Simulation summary

| crystal | space group | functional | volume per atom [Å³/atom] |
|---|---|---|---|
| Al5Si3 | Imma | r²SCAN | 17.6 |
| Hg3MgTe4 | No. 121 | r2SCAN+rVV10 | 34.4 |